First-principles data

When the recoil ejection of H from the surface of Si(111), with one H on each top Si atom, then modified (added HCl: 0.9 per nm²) (kick along the outward normal to the H atom, which has 1 H-Si bond to the surface and is outermost, 1.15 nm² cell at 0 K) is calculated with r2SCAN molecular dynamics (remark: not checked against measurements), the outward kinetic energy left to the H once it has escaped (estimated after a recoil of 3.593 eV) is 0.08 eV and the outward kinetic energy left to the H once it has escaped (estimated after a recoil of 5.137 eV) is 1.66 eV.